Calculated properties

compound; symmetry; system; theory; result
tetragonal MgCd4Te5; No. 119; -; phonons at Γ and the response to a field (r²SCAN+rVV10); "AMSET input static dielectric constant ε0 9.7; effective phonon energy for polar optical scattering 22 meV"
orthorhombic PrIr2Si2 (100) surface; No. 62; -; r2SCAN; WF 3.0 eV
hexagonal TaFe6Ge6; No. 191; double counting: fixed, bands: r2scan, kelvin: 600; r²SCAN+DMFT at 600 K with a fixed double counting, paramagnetic, with an assumed rate for phonons; ρ(T = 600 K) calculated within DMFT 124 μΩ·cm
tetragonal LiScO2 (lithium scandate); No. 141; -; r2SCAN; "mass density 3.44 g cm⁻³; energy relative to competing phases -67 meV/atom; atomization energy per atom 6.07 eV per atom"
tetragonal Mg2HgTe3; No. 119; -; HSE06; "calculated smallest valence-to-conduction band separation at the same k-point 1.87 eV; calculated band gap including spin-orbit coupling 1.59 eV"
rhombohedral Pb2P2Se6 (lead hexaselenohypodiphosphate); No. 148; -; r2SCAN; "elastic shear modulus 6 GPa; elastic modulus 16 GPa"
inverse perovskite La3InO (221) surface; -; -; r2SCAN; γ_surf 1.0 J/m2
rhombohedral BaThFe6Ir2Sb24; No. 148; temperature: 300; Boltzmann equation in r²SCAN; "average κL (r2SCAN, 300 K) 2.28 W m-1 K-1; r2SCAN BTE phonon thermal conductivity κph in the direction of poorest heat conduction at 300 K 2.28 W m-1 K-1; lattice thermal conductivity anisotropy ratio κ_max/κ_min at 300 K (BTE, r2SCAN) 1.00; r2SCAN BTE mode-averaged phonon linewidth normalized by frequency at 300 K 0.90 %; wave-like tunneling fraction of the lattice thermal conductivity at 300 K from the Boltzmann transport equation with r2SCAN 11.00 %"
monoclinic CsGeSbS4; No. 4; -; r²SCAN+rVV10; E_form -0.7 eV per atom
hexagonal KCdAs; No. 194; -; r²SCAN+rVV10; volume 29 Å³ per atom
ZrSn3O8; Pmn21; -; r2SCAN; "mass density 6.48 g cm⁻³; energy relative to competing phases 18 meV/atom; atomization energy per atom 5.50 eV per atom"
triclinic Na6Mg3CrSi2O12; No. 1; -; r²SCAN+U; bulk elastic modulus 77 GPa